Computed values

compound; case; functional; remark; result
CH2CH adsorbed on Mo(110) with an O precoverage of 8.0 nm⁻²; simulation cell of 1.12 nm² in the surface plane; r²SCAN+rVV10//rev-vdW-DF2; "the same calculation in rev-vdW-DF2 missed its lab check on clean surfaces; the layer rearranges into a higher form than its reference, and a lower one may exist"; formation energy w.r.t. CH4(g) + H2(g) 1.76 eV
dissociation of adsorbed N2O into adsorbed N2 and O on CO-precovered Ru(0001) (7.9 CO per nm²); simulation cell of 1.02 nm² in the surface plane; harmonic transition-state theory on r²SCAN+rVV10//rev-vdW-DF2; the same calculation in rev-vdW-DF2 missed its lab check on clean surfaces' barriers; "log10 kf(200 °C) in s⁻¹ 9.3; log10 kf(300 °C) in s⁻¹ 10.0; log10 kf(400 °C) in s⁻¹ 10.5; log10 of the reverse rate coefficient in s⁻¹ per surface site at 300 °C, for unit coverages of the reacting species -14.6; log10 γ (reaction probability per gas-phase collision with the surface, no blocking by the layer, 300 °C) 0.0"